Computed values

Compound & Case & Functional & Remark & Donor level (+1/0) below E_c [eV] & Acceptor level (0/−1) below E_c [eV] & Transition level (+1/−1) above E_v [eV] & Donor level (+1/0) above E_v [eV] & Acceptor level (0/−1) above E_v [eV] \\
\hline
one N atom replacing one O atom in a-InGaZnO4 at a reduced density of 5.24 g/cm³ & averaged across sites & HSE06 (relaxed in HSE06) & a learned potential made the glass; not checked against measurements, and a related check on crystals missed & 1.35 & 0.86 & 1.48 & 1.24 & 1.72 \\